Computed values

At the r2SCAN+U level, CoB2O4 [C2/c] shows a compression modulus of 195 GPa.
At the DFT-r2SCAN level, K2AuAs [Cmcm] shows an enthalpy of formation of -0.63 eV/atom.
According to DFT-r2SCAN, Rb<sub>2</sub>InGe<sub>4</sub>As<sub>7</sub> [Amm2] has an enthalpy of formation of -0.10 eV/atom.
According to r2SCAN+rVV10, LiGaGe [P6<sub>3</sub>mc] has a magnetic moment per atom of 0.00 μB/atom.
At the DFT-r2SCAN level, Mg<sub>5</sub>ZrPd<sub>6</sub> [Immm] shows a modulus of rigidity (G) of 32 GPa and an E of 88 GPa.
At the DFT-r2SCAN level, the (111) intermetallic SmFe4Al8 surface [No. 139] shows an E<sub>surf</sub> of 1.75 J m-2.
According to the study of adsorption in HSE06 (starting from r2SCAN's structures), a Ta<sub>2</sub>S<sub>3</sub>(10-1) slab [P2<sub>1</sub>/m] has an O adsorption energy (HSE06) of 0.255 eV.
At the r2SCAN+rVV10 level, YTi<sub>3</sub>N<sub>4</sub> [Pm-3m] shows a volume per atom of 10.7 A^3/atom.
According to DFT-r2SCAN, Cu<sub>2</sub>AlBSe<sub>4</sub> [I-4] has an optical dielectric constant calculated with r2SCAN of 7.82.
According to DFT-HSE06, Rb6Si2O7 [P21/c] has a computed direct gap E<sub>g</sub>^dir of 4.84 eV.
According to r2SCAN+U, the (110) surface of γ-LiFeO2 [I41/amd] (on: cation) (remark: with the H2O split) has an energy of adsorption of H<sub>2</sub>O at a metal or metalloid ion site of -1.75 eV and a relative energy of adsorption ΔE<sub>ad</sub>(CO) − ΔE<sub>ad</sub>(H<sub>2</sub>O) at a surface metal or metalloid ion of 1.31 eV.
At the DFT-HSE06 level, K<sub>2</sub>ZnGeTe<sub>4</sub> [I-42m] shows a computed direct gap E<sub>g</sub>^dir of 1.29 eV and a computed E<sub>g</sub>^SOC of 0.88 eV.
At the r2SCAN+rVV10, for its lowest face level, stannite-type Cu<sub>2</sub>HgGeS<sub>4</sub> shows a surface energy γ of 0.53 J m-2 and a surface IP of 5.10 eV.
According to r2SCAN+rVV10, CaAg2Te2 [P-3m1] has an enthalpy of formation of -0.80 eV/atom.
At the RPBE level, a CrCoAs(11-21) slab [P-62m] shows a RPBE molecular adsorption energy of H<sub>2</sub>O of -0.48 eV.
According to DFT-HSE06, Al15VW8O48 [P312] has an enthalpy of formation of -2.62 eV/atom.
At the DFT-r2SCAN level, Cu<sub>11</sub>Ag<sub>9</sub> [Cm] shows a compression modulus of 126 GPa.
According to DFT-r2SCAN, TaGeSi [P3212] has a compression modulus of 179 GPa.
At the DFT-r2SCAN level, a NbRhP(013) slab [Pnma] shows a WF of 4.23 eV.
According to DFT-r2SCAN, Ca<sub>4</sub>GeN<sub>4</sub> [P2<sub>1</sub>/c] has a compression modulus of 91 GPa.
According to RPA, on RPBE's structures, an YPd<sub>7</sub>Au<sub>4</sub>(001) slab [P-1] has a RPA adsorption energy of OH of 0.82 eV.
According to r2SCAN+rVV10, Sm<sub>10</sub>Te<sub>19</sub> [P4<sub>2</sub>/n] has an enthalpy of formation of -1.52 eV/atom.
At the DFT-r2SCAN level, a BaPd<sub>2</sub>O<sub>4</sub>(211) slab [I4<sub>1</sub>/a] shows an E<sub>ads</sub>(H) from r2SCAN of -2.236 eV.
At the r2SCAN, against HSE06's band edges level, an Ag<sub>Zn</sub> center in Mg<sub>2</sub>ZnS<sub>3</sub> [Cc] shows an acceptor transition level relative to the valence band maximum of 1.59 eV.
According to DFT-r2SCAN, a MgZr<sub>4</sub>N<sub>5</sub>(001) slab [I4/m] has an E<sub>ads</sub>(H) from r2SCAN of -0.15 eV.
According to the study of a defect in HSE06 (with r2SCAN's lattice and size correction), a Rb<sub>Ba</sub> center in Ba<sub>2</sub>Y<sub>2</sub>O<sub>5</sub> [C2/m] has a HSE06 donor charge transition level below the conduction band minimum of 3.66 eV, an E<sub>A</sub> − E<sub>VBM</sub> of the defect (HSE06) of 0.70 eV and a HSE06 depth of the defect's deepest level from the nearer band edge of 0.70 eV.
According to DFT-r2SCAN, La<sub>2</sub>GeS [I4<sub>1</sub>/amd] has an enthalpy of formation of -1.75 eV/atom.
At the r2SCAN+rVV10 level, the (331) surface of AgCdSb [F-43m] shows an E<sub>surf</sub> of 0.74 J m-2.
At the DFT-r2SCAN level, a Sc<sub>4</sub>TaRu<sub>5</sub>(111) slab [P4/mmm] shows a WF of 4.02 eV.
At the DFT-r2SCAN level, Ti<sub>4</sub>NbTe<sub>8</sub> [C2/m] (remark: the magnetic order is undecided) shows a magnetic moment per atom of 0.23 μB/atom.
At the r2SCAN+rVV10 level, Na2VO3 [Pnma] (remark: the magnetic order is undecided) shows a maximum magnetic moment on an individual atom of 0.72 Bohr magnetons, a magnetization of 0.16 T and a magnetic energy difference ΔE = E<sub>other</sub> − E<sub>FM</sub> (lowest-energy other order) of 0.0 meV per magnetic atom.
According to DFT-r2SCAN, NaSr<sub>3</sub>NbO<sub>6</sub> [R-3c] has a modulus of rigidity (G) of 57 GPa and an E of 144 GPa.